Calculated properties

non-crystalline InGaZnO$_{4}$ formed by cooling at 3 kelvin per picosecond, O atom (neighbours Ga at 1.86 Å (which has 4 O), Zn at 2.00 Å (5 O), Zn at 2.09 Å (4 O), In at 2.11 Å (5 O); 3.54 Å from the defect) at interstitial H (charge -1; as H on metal; nearest metals Zn at 1.8 Å, In at 1.9 Å, Zn at 2.5 Å, In at 3.4 Å and Zn at 3.5 Å) by HSE06 on r2SCAN geometries (remark: such values missed their lab check; a learned potential made the glass; usually not the lowest form at this charge; includes a lasting rearrangement of the glass) => ¹⁷O quadrupolar coupling constant C_Q -2.48 MHz, quadrupolar asymmetry parameter η$_{Q}$ 0.60